Computed values

| compound | symmetry | system | theory | remark | result |
|---|---|---|---|---|---|
| wurtz-stannite CdAg$_2$SiS$_4$ | - | -2.4% biaxial strain in the (010) plane | r²SCAN+D3(BJ)+SOC | - | atomic volume 21.4 A^3/atom |
| HfRhNiCu | Pmmm | +1.6% biaxial strain in the (001) plane | GAM | doubtful | strain energy E$_s$ 5.272 meV/atom |
| monoclinic CsI$_4$In$_2$Tl | P2/m | ε_[010] = -1%, uniaxial | DFT-r2SCAN | without LO-TO splitting | maximum zone-center phonon frequency (no LO-TO splitting) 77 cm⁻¹ |
| HfRhAs | F-43m | on the lattice of TiRhAs | PBEsol+DMFT | - | largest persistent d-electron local moment in the paramagnet 0.000 Bohr magnetons; maximum instantaneous local moment of a d shell 1.182 Bohr magnetons |
| Ga$_2$Ag$_3$Ca | No. 65 | -2% biaxial strain in the (001) plane | DFT-PBEsol | - | atomic volume 18.5 A^3/atom |
| Rb2YScS4 | P-3m1 | - | DFT-PBEsol | - | CBM effective mass 0.66 m₀ |
| PdTaHfSb$_3$ | No. 24 | - | DFT-r2SCAN | doubtful | enthalpy of mixing ΔH$_{mix}$ from the P-4m2 end members Ta$_2$PdSb$_3$ and Hf$_2$PdSb$_3$ 9.722 meV/atom |
| BiHgLiF$_6$ | No. 143 | - | DFT-r2SCAN | - | incompressibility 74 GPa |
| Ca2Rh3Co2B4 | Fmmm | - | DFT-PBEsol | - | ρ(300 K) 36.7 μΩ cm |
| Sn$_2$CuBeAs$_4$ | No. 121 | - | DFT-r2SCAN | - | enthalpy of formation -0.12 eV/atom |
| ScSi$_2$ | No. 63 | - | DFT-PBEsol | - | enthalpy of formation -0.62 eV/atom |
| V4CN3 | Pmm2 | - | DFT-PBEsol | without LO-TO splitting | maximum zone-center phonon frequency (no LO-TO splitting) 664 cm⁻¹ |
| ordered Si$_{0.5}$Ge$_{0.5}$ | No. 24 | - | DFT-r2SCAN | - | incompressibility 84 GPa |
| ZnCd4S2Se3 | Imm2 | - | DFT-r2SCAN | doubtful | orientationally averaged electronic relative permittivity ε$_r$,∞ 6.135; directionally averaged long-wavelength refractive index 2.477 |
| scheelite-type ZrGeO$_4$ | - | - | DFT-r2SCAN | doubtful: it includes the strain energy of another functional's geometry | enthalpy of formation -2.85 eV/atom |
| WBaS$_4$ | No. 88 | - | r²SCAN+SOC | - | theoretical E$_g$ 1.78 eV |
| Nb$_2$HfC$_3$ | No. 164 | - | DFT-PBEsol | - | lowest zone-center optical phonon frequency (negative if imaginary) 96.52 cm⁻¹ |
| Au$_2$MgSiSSe$_3$ | No. 8 | - | DFT-HSE06 | - | theoretical E$_g$ 1.17 eV |
| In$_3$AgAs$_2$Se$_2$ | No. 115 | - | DFT-r2SCAN | doubtful | lattice contribution to the c-axis thermal conductivity at 300 K 1.293 W/m·K |
| PNO | No. 24 | +2% biaxial strain in the (010) plane, other dimensions held | DFT-HSE06 | - | theoretical E$_g$ 6.75 eV |
| ZnZrTi$_2$ | No. 99 | - | DFT-PBEsol | - | atomic volume 17.3 A^3/atom |
| Ir$_2$BaP$_2$ | No. 139 | - | DFT-PBEsol | - | N(E) within ~0.2 eV of E$_F$ 0.516 states/eV per atom; unscreened plasma energy averaged over polarisation directions 4.334 eV; Drude ħω_p (ab-plane component) 4.301 eV; c-axis Drude plasma frequency 4.398 eV; ρ$_{0λ}$ averaged over transport directions 14.47 10⁻¹⁶ Ω m²; ρλ perpendicular to the c-axis 14.79 10⁻¹⁶ Ω m² |
| CsHF | No. 12 | - | DFT-PBEsol | - | low-frequency dielectric constant 6.7 |
| CuAgCa$_2$As$_2$ | No. 187 | on the lattice of Sr2AgCuAs2 | SevenNet-0 (machine-learned potential) | - | lowest zone-center optical phonon frequency (negative if imaginary) 28.49 cm⁻¹ |
| SnBa$_3$O | No. 221 | on the lattice of Sr3SnO | DFT (LDA) | - | N(E) within ~0.2 eV of E$_F$ 0.268 states/eV per atom |
| BaO4Br2 | Ccce | - | PBEsol+D3(BJ) | doubtful: it relaxed to a cell whose proportions differ from the given one's by over 8% | atomic volume 17.1 A^3/atom |
| HgAu$_2$SiS$_3$Se | No. 8 | - | DFT-PBEsol | doubtful: it relaxed to a cell whose proportions differ from the given one's by over 8% | lowest zone-center optical phonon frequency (negative if imaginary) 15.53 cm⁻¹ |
| HgHBr | No. 1 | on the lattice of HgHI | PET-OMAD-S+D3(BJ) (machine-learned potential) | without LO-TO splitting | maximum zone-center phonon frequency (no LO-TO splitting) 4074 cm⁻¹ |
| ordered Ba$_{0.5}$Ca$_{1.5}$Zn | No. 99 | - | DFT-HSE06 | - | atomic volume 34.3 A^3/atom |
| PtCuMoTa | No. 47 | on the lattice of TaMoIrPt | DFT-r2SCAN | - | electron-phonon interaction constant lambda 0.596; mean free path of electrons at 300 K 4.632 nm |
| MgIrGa | I4mm | - | DFT (LDA) | - | lowest zone-center optical phonon frequency (negative if imaginary) 172.0 cm⁻¹ |
| GaTi$_6$Sb | No. 200 | - | PET-OMat-S (machine-learned potential) | - | lowest zone-center optical phonon frequency (negative if imaginary) 101.8 cm⁻¹ |